formula	space group	functional	remark	calculated bandgap energy [eV]	lab value
Tm₂H₂BrCl₃	P3m1, No. 156	HSE06	4f levels left out	5.19	-
NaAg₂YCl₆	R3, No. 146	HSE06	-	4.36	-
CoFe3V2(PO4)6	P1	HSE06	-	2.70	-
AuSc₂NpO₈	C2/m, No. 12	HSE06	-	2.38	-
CrHfN	P4/nmm	HSE06	-	0.00	-
VO₂(M1)	-	GW (G0W0 from HSE06)	-	1.73	band gap = 0.7 eV (300 K)
In5GaSn4	P4/mmm	r²SCAN	-	0.00	-
Np₂PuScP₄	P2/m, No. 10	r²SCAN	-	0.00	-
Rb₆ZnCoO₅	Cm, No. 8	HSE06	-	2.27	-
La₆PdSn₂	P6̄2m, No. 189	r²SCAN	-	0.00	-
Na₂ZrSe₃	C2/m, No. 12	GW (G0W0 from r²SCAN)	-	2.61	-
RbNa₂AuO₂	Pnnm, No. 58	HSE06	-	3.46	-
Rb₂TlF₃	C2/m, No. 12	HSE06	-	5.16	-
Sr₃Fe₂RuO₉	P4/mmm, No. 123	HSE06	-	0.00	-
Mg2AgAu5	Pbam	HSE06	-	0.00	-
Cs₃Sc₂PuS₆	C2/m, No. 12	HSE06	-	2.23	-
C₁₁H₁₄OS	P1̄, No. 2	HSE06	-	4.14	-
MnTe₅	Cmmm, No. 65	HSE06	-	0.00	-
Ba7H12Cl2	P-6	HSE06	-	4.47	-
NiPtO4	I41md	r²SCAN+U	-	0.00	-
Ca₂NF	R3̄m, No. 166	HSE06	-	3.10	-
Li₂CrTc₃O₈	R3m, No. 160	r²SCAN+U	-	0.13	-
C12H6N2O9Re2	P-1	r²SCAN+rVV10	-	3.18	-
Rb₃MnIn₃Br₈	R3̄m, No. 166	HSE06	-	3.43	-